HfZrTiTe3Se3 (space group Cm) / optPBE-vdW (remark: doubtful: it includes the strain energy of another functional's geometry) / formation energy referenced to the Cm phases of HfZrTiTe6 and HfZrTiSe6 -0.668 meV/atom